Si(001)–SiO2 interface, Si atom (bonded to 3 O at 1.64 to 1.65 Å and 1 Si at 2.36 Å; 1.3 Å from the defect's centre; 1.0 Å into the amorphous SiO2 from the interface) at a regular Si-Si bond with added F (charge -1; 0.3 Å into the amorphous SiO2 from the interface) in a stack by r2SCAN ΔSCF on HSE06 geometries (remark: atoms' shifts narrowly missed their lab check; one small model of the interface; the passivant doesn't stay bonded at the defect; the frozen core made Si's shifts 12% too large in test molecules; includes this model's interface dipole) -> Si 2p binding energy minus its mean over interior atoms of the silicon without the defect 2.41 eV
4H-silicon carbide, H_i–Sc_Si, 4H polytype, charge -2, on the Si site with 4 C at 1.88 to 1.89 Å, atom: Si with 4 C at 1.83 to 1.93 Å, 1.8 Å from the defect by HSE06 ΔSCF on r2SCAN geometries (remark: such values missed their lab check; the frozen core may make Si's shifts 10 to 20% too large) -> Si 2p BE shift referenced to the same crystallographic site in the pristine host -0.97 eV, Si 2p core-level shift with respect to the site-averaged pristine bulk value -0.99 eV